1. GaCo3Mn2 (Cmmm), (100) surface plane: r²SCAN WF 4.5 eV
2. NbYN2 (P6_3/mmc), (0001) surface plane: r²SCAN WF 3.5 eV
3. Nb3Ge2 (P6_3/mcm), (10-10) surface plane: r²SCAN WF 4.6 eV
4. Pd7In5 (C2/m), (40-1) surface: r²SCAN WF 4.5 eV
5. Sc2Dy3S7 (C2/m), (20-3) surface plane: r²SCAN WF 4.0 eV
6. YB6 (Pm-3m), (211) surface plane: r²SCAN WF 4.4 eV; vs measured: YB6 (Pm-3m): work function 2.22 eV (Richardson work function, thermionic emission)
7. KB6 (Pm-3m), (100) surface plane: r²SCAN WF 1.8 eV
8. spinel Co3Se4 (Fd-3m), (111) surface plane: r²SCAN WF 5.4 eV
9. Co2VGe (Fm-3m), (111) surface: r²SCAN WF 4.8 eV
10. Al6MoZr (P4/mmm), (112) surface plane: r²SCAN+rVV10 WF 4.2 eV
11. TlZn4Tb5 (P4/mmm), (105) surface plane: r²SCAN WF 3.6 eV
12. Zn9Ni2Y3 (Immm), (001) surface plane, spin-restricted: r²SCAN WF 3.2 eV
13. IrHfGe (Pnma), (210) surface plane: GGA-PBEsol WF 4.5 eV
14. Pb3Zr5Si (P6_3/mcm), (11-20) surface plane: r²SCAN WF 4.0 eV
15. Co7Al3 (C2/m), (010) surface: r²SCAN WF 4.8 eV
16. PbSe2 (I4/mcm), (213) surface plane: GGA-PBEsol WF 4.8 eV
17. Sc2Ni6Ge (C2/m), (100) surface, no spin: r²SCAN WF 4.0 eV
18. D8m W5Si3, (321) surface plane: r²SCAN+rVV10 WF 4.5 eV
19. IrNiZr (P6_3/mmc), (11-20) surface plane, spin-restricted: r²SCAN WF 4.3 eV
20. NbTa2B2 (P4/mbm), (211) surface plane: r²SCAN WF 4.0 eV
21. AlZn2Ti (P4/mmm), (111) surface plane: r²SCAN WF 4.3 eV
22. Zr5In2C3 (R-3m), (01-12) surface: r²SCAN WF 3.6 eV
23. W2Al (P-3m1), (01-11) surface: r²SCAN WF 4.7 eV
24. C40 NbSi2 (P6422), (0001) surface: r²SCAN WF 4.0 eV; vs measured: NbSi2 (P6222): work function 4.19 eV (298 K)